DFT-PBEsol gives Cr2 N7 Nb4 V1 (space group #12) (remark: doubtful) a magnetic moment per atom of 0.23 μB per atom.
DFT-PBE gives Cd7S6Se (space group R3m) (-0.5% biaxial strain in the (0001) plane) an a-axis length of 4.199 Å, a cell parameter along the c axis of 72.73 Å, a theoretical density of 4.746 g/cm³, a mean NN distance of 2.572 Å, a d_min(Cd–first shell) of 2.560 Å and a largest Cd–ligand distance in the first coordination shell of 2.676 Å.